First-principles data

HSE06 on r2SCAN geometries gives an O atom (bonded to 1 In, 2 Ga and 1 Zn at 1.84 to 2.22 Å) in amorphous InGaZnO4 (cooled at 3 K/ps) (defect-free, quenched sample 4) (remark: such values missed their lab check; a learned potential made the glass) a quadrupole coupling C_Q of ¹⁷O of 1.98 MHz. r2SCAN predicts that polar orthorhombic ZrO2 (space group 29) with cation-site La at 6.25% and compensating O vacancies on 1.56% of the O sublattice ((111) film at -1% biaxial strain, one quasi-random Zr30La2O63 cell, single domain, axis 1 the long one and 3 along the polarization as counted from fluorite) (remark: not checked against measurements) has an elastic constant C11 of 344 GPa, an elastic constant C22 of 354 GPa, an elastic constant C33 of 360 GPa, an elastic constant C23 of 122 GPa, an elastic constant C13 of 110 GPa and an elastic constant C12 of 137 GPa. optB88-vdW//r2SCAN+rVV10 predicts that the reaction O-H* + Ru(EtCp)2 → O-Ru(EtCp)* + EtCpH (Ru(EtCp)2 = bis(ethylcyclopentadienyl)ruthenium) at a full inhibitor layer of (tert-butyl)(dimethylamino)dimethylsilane (bound by SiMe2(tBu)(NMe2) + H* → SiC6H15* + C2H7N; 0.7 per nm²) on methylated amorphous SiO2 with 2.8 Si-CH3/nm² and 1.4 OH/nm² (model of SiOCH) (1.45 nm² cell) (remark: not checked against measurements; one patch of a glass that a learned potential made; the slab may have a lower form) has a transition-state energy (relative to the separated reactants) of 1.35 eV, an activation barrier (from the adsorbed state) of 2.44 eV, a shift of the transition-state energy by the inhibitor (inhibited less uninhibited surface, each at its best site) of 0.54 eV, a reaction energy (from the separated reactants to the adsorbed products) of 0.54 eV and a reaction energy (from the separated reactants to the separated products) of 2.09 eV. RPBE//rev-vdW-DF2 gives scission of CH3CH2CH2* into CH3CH2CH* and H* on γ-TiAl(110) terminated by Al (remark: not checked against measurements) a reaction energy (each species adsorbed separately) of 0.02 eV. RPBE//rev-vdW-DF2 gives the reaction SiCl2(CH3)2* → SiCl(CH3)2* + Cl* on Ni(111) (remark: further bonds break past the saddle; the reactant is unbound in this method, so this means little) an activation barrier from the adsorbed reactant of 0.94 eV. r2SCAN gives the (Sn_Ga + N_O) complex in beta-gallium sesquioxide (charge 0, on the O site with 4 Ga at 1.87 to 2.07 Å and the Ga site with 6 O at 1.94 to 2.07 Å) a Bader charge of O (mean over 5 atoms 3.1 Å from the defect's centre) of -1.30 e, a Bader charge of O (mean over 2 atoms 3.7 Å from the defect's centre) of -1.30 e and a Bader charge of Ga (one atom 4.4 Å from the defect's centre) of 1.91 e. PBEsol gives the close-packed step edges (alternating A/B) on the (0001) face of hexagonal cobalt metal (Co) in No. 194 (unreconstructed, one layer high, from the vicinal (01-14) surface with terraces 4.2 Å wide, mean of two alternating steps) (remark: such dipoles came out smaller than the few measured ones) a step dipole moment per period (positive if it lowers the work function) of 0.162 D. ωB97M-V/SMD//B3LYP-D4 gives Si-C cleavage by OH⁻(aq) in Si(CH2SiH3)(OH)2-CH2SiH3 (cluster model for SiC or SiCO) (3 further explicit waters, etchant at 1 mol/L, associative path) (remark: this method missed its lab check; the change with temperature is unreliable) a Gibbs energy barrier at 80 °C (largest rise from the reactants or any minimum reached first) of 113.1 kJ/mol and a log10 of the Eyring rate per bond in s⁻¹ (80 °C, 1 mol/L of etchant) of -3.9. r2SCAN+rVV10 predicts that a missing O atom at the (100) 180° domain wall of ferroelectric orthorhombic Hf0.5Zr0.5O2 (space group Pca2₁) (with the tetragonal pattern kept and the polar layers in register, cations ordered in planes that alternate along c, charge 0, defect at (0.25, 0.75, 0.25) of the non-polar parent's cell, 3-fold O site, one defect per 51 Å² of wall, wall moving with oxygen staying in its cation tetrahedron) (remark: not checked against measurements; the wall slides freely from some places; the fixed cell favours places midway through a step; depends on the cell's width) has a barrier for the wall to step through the defect (easier direction) of 0.039 eV, a barrier for the wall to step through the defect (harder direction) of 0.043 eV, a highest overall climb for the wall to pass the defect (easier direction) of 0.415 eV and a highest overall climb for the wall to pass the defect (harder direction) of 0.446 eV. r2SCAN+rVV10 predicts that the reaction AlEt3 → C6H14Al* + H* (by C-H scission; AlEt3 = triethylaluminium) at a full inhibitor layer of butanethiol (bound by BuSH → C4H9S* + ½ H2; 5.9 per nm²) on bare Mo(110) surface (1.54 nm² cell) (remark: not checked against measurements; a structure isn't fully relaxed; from a constrained structure, not a true saddle; the inhibitors move aside, over an unknown barrier) has a transition-state energy (relative to the separated reactants) of 2.54 eV, an activation barrier (from the adsorbed state) of 3.10 eV and a shift of the transition-state energy by the inhibitor (inhibited less uninhibited surface, each at its best site) of 4.72 eV. B2GP-PLYP-D3(BJ)//ωB97X-D3(BJ) gives the gas-phase dissociative electron attachment e⁻ + TaO(OH)3 → TaO(OH)2⁻ + OH (remark: not checked against measurements) a thermochemical threshold energy at 0 K of 4.37 eV. CCSD(T)//ωB97X-D3(BJ) predicts that the gas-phase dissociative ionization e⁻ + PhNHMe → C7H8N (SMILES C[N]c1ccccc1) + H⁺ + 2 e⁻ (parent molecule: N-methylaniline) has a thermochemical threshold energy at 0 K of 17.37 eV. optB88-vdW//rev-vdW-DF2 predicts that Ir(CO)2(ads) → Ir(CO)(ads) + CO(ads) on Ir(211) (remark: the same calculation in rev-vdW-DF2 missed its lab check) has an activation barrier from the adsorbed reactant of 0.06 eV. r2SCAN+rVV10 on r2SCAN geometries gives one impact of a neutral 48 eV Ar atom on graphite(0001) (incident along the normal, on a line that passes 0.70 Å from C at the top and 0.72 Å from C at the top, slab at 0 K, at the moment of the greatest force on the projectile) (remark: not checked against measurements; one trajectory, not a mean) a potential energy (relative to the slab at rest and the projectile far away) of 20.90 eV. harmonic transition-state theory on rev-vdW-DF2 gives the elementary step MoOBr2* → MoOBr* + Br* on Si-terminated MoSi2(10-11) (hexagonal phase) (remark: this method missed its lab check on barriers) a log10 of the forward rate constant in s⁻¹ (200 °C) of 5.0, a log10 of the forward rate constant in s⁻¹ (300 °C) of 6.3 and a log10 of the forward rate constant in s⁻¹ (400 °C) of 7.2. r2SCAN gives a Zn atom (bonded to 3 O; to 4 O without the defect; 2.37 Å from the defect) at an O vacancy (charge 0; the missing O was bonded to 1 In, 1 Ga and 2 Zn; nearest metals Ga at 1.8 Å, Zn at 1.9 Å, Zn at 2.4 Å, In at 2.5 Å and In at 3.4 Å) in amorphous 3:1:2 indium-gallium-zinc oxide (remark: such values missed their lab check; a learned potential made the glass) a quadrupole coupling C_Q of ⁶⁷Zn of 50.2 MHz and a field-gradient asymmetry η of 0.51. transition-state theory on HSE06-D3(BJ)//r2SCAN+rVV10 gives the reaction O-H* + Mo(NtBu)2(NMe2)2 → O-Mo(NtBu)2(NMe2)* + HNMe2 (Mo(NtBu)2(NMe2)2 = bis(tert-butylimido)bis(dimethylamido)molybdenum) at a full inhibitor layer of ethanol (bound by EtOH + OH* → C2H5O* + H2O; 5.4 per nm²) on a-Al2O3 with an OH site density of 7.2 sites/nm² (1.11 nm² cell, gas at 10 Pa) (remark: not checked against measurements; a surface atom is drawn up, over an unknown barrier; an unconfirmed saddle; crowded by its periodic images; one patch of a glass that a learned potential made; the separated products may be too high; the slab has a lower form; with estimated vibrations) a log10 of the net rate per site in s⁻¹, ignoring competing reactions (150 °C) of -30.4, a log10 of the net rate per site in s⁻¹, ignoring competing reactions (250 °C) of -25.7 and a log10 of the net rate per site in s⁻¹, ignoring competing reactions (350 °C) of -22.5. ωB97X-D3(BJ) gives the transition state of the gas-phase oxidative addition Co(CO)3 + H2 → CoH2(CO)3 (doublet path, step 2 of 2) a magnitude of the imaginary frequency of 464 cm-1, a total Hirshfeld charge on the first reactant's atoms of 0.14 e and a net spin population on the first reactant's atoms of 0.98. B3LYP-D4/C-PCM predicts that the third transition state in the aqueous cleavage of the Hf-O bond of Hf(OH)3-OTi(OH)3 (a cluster model of doped or mixed HfO2) by HF (3 further explicit waters, etchant at 1 mol/L, a path on which the metal first binds the new group; at this point: Hf-O breaks) has a Hf-O distance (bond to the leaving group) of 3.272 Å and a magnitude of the imaginary frequency of 54 cm-1. HSE06 gives interstitial H near the interface of amorphous Al2O3 on β-Ga2O3(-201) (1.1 Å into the amorphous Al2O3 from interface 2, bonded to 1 O at charge +1, bonded to 1 Ga at charge -1) (remark: one site in one model) a net spin moment (charge state -1) of 0.00 μB, a length of the H atom's shortest bond, to Ga (charge state -1) of 1.576 Å and an intrinsic atomic orbital (IAO) charge of the H atom (charge state -1) of -0.18 e. LDA predicts that (Ca, Si)-codoped w-AlN with Ca on 16.7% and Si on 16.7% of cation sites ((0001) film at -3% biaxial strain, one quasi-random Al32Ca8Si8N48 cell) (remark: not checked against measurements) has a longitudinal sound speed along c at open circuit of 10.18 km/s. r2SCAN+rVV10 gives tetragonal (P42/nmc) HfO2 doped with 6.25 at.% Si (cation basis) (clamped to the polar phase's (111) plane at 0% biaxial strain, in its own lowest orientation, one quasi-random Hf30Si2O64 cell) (remark: this method missed its lab check; the tetragonal cell is distorted, and is tetragonal only on average) an energy relative to the polar Pca21 film of -12.6 meV per formula unit. r2SCAN predicts that the (C_i + C_i) complex in 4H-carborundum in No. 186 (4H polytype, charge 0, Cs symmetry, local vibrational mode: the 7th highest of 7, mostly of atoms other than the defect's C and C, in a phonon gap) (remark: its lab check passed, but had no case like this) has an isotope shift of the harmonic wavenumber (¹³C in place of ¹²C at both of the defect's C) of -2.0 cm-1 and an isotope shift of the harmonic wavenumber (¹³C in place of ¹²C at a C 1.44 Å from the defect's C) of -9.3 cm-1. rev-vdW-DF2 on r2SCAN+rVV10 geometries predicts that one H2O molecule in HfO2 (amorphous) (remark: not checked against measurements; a learned potential made the glass; for the intact gas, which may also react with the glass) has a solution energy at the lowest site (from the free gas, negative if bound, median over 5 cells) of -0.34 eV.